Computed values

At the r2SCAN level, CaLaRhCu in Amm2 shows a bandwidth of hyperbolic dispersion of 0.00 eV and a ⟨ε_2^inter⟩ (800–2500 nm) of 29.

According to r2SCAN+U, CoCuK2F6 in P4/mmm has a bandwidth of hyperbolic dispersion of 1.06 eV and a ⟨ε_2^inter⟩ (800–2500 nm) of 0.87.

According to r2SCAN, Al3Pt4NiY2 in P-4m2 has a bandwidth of hyperbolic dispersion of 0.00 eV and a ⟨ε_2^inter⟩ (800–2500 nm) of 42.

At the r2SCAN level, Y2PdSn in P21/m shows a bandwidth of hyperbolic dispersion of 0.00 eV and a ⟨ε_2^inter⟩ (800–2500 nm) of 30.

At the r2SCAN+rVV10 level, SnBiSb in P3m1 shows a bandwidth of hyperbolic dispersion of 0.00 eV and a ⟨ε_2^inter⟩ (800–2500 nm) of 56.

At the r2SCAN level, PtAgAu2 in Cm shows a bandwidth of hyperbolic dispersion of 0.00 eV and a ⟨ε_2^inter⟩ (800–2500 nm) of 25.

At the r2SCAN level, In4Ca5Ge in P4/mmm shows a bandwidth of hyperbolic dispersion of 0.00 eV and a ⟨ε_2^inter⟩ (800–2500 nm) of 21.

According to r2SCAN, Hf5Mg in P-62m has a bandwidth of hyperbolic dispersion of 0.00 eV and a ⟨ε_2^inter⟩ (800–2500 nm) of 43.